First-principles data

crystal  symmetry  system  functional  result
wurtzite GaN  P63mc  sodium replacing gallium, q = -1, S = 1/2, approximate Cs symmetry  DD-PBE0 on HSE06 geometries  net unpaired spin on all gallium atoms combined -0.02 electrons; net unpaired spin on all nitrogen atoms combined 0.99 electrons; net unpaired spin on all sodium atoms combined 0.02 electrons
ZnGaInO4  P2/m  defect pair of magnesium replacing zinc and zinc on the gallium site, Ga/Zn order: rows, net charge: 0, spin: 1/2, symmetry: ~C1  PBEsol on HSE06 geometries  net unpaired spin on all gallium atoms combined -0.01 electrons; net unpaired spin on all indium atoms combined 0.00 electrons; net unpaired spin on all magnesium atoms combined 0.00 electrons; net unpaired spin on all oxygen atoms combined 0.91 electrons; net unpaired spin on all zinc atoms combined 0.10 electrons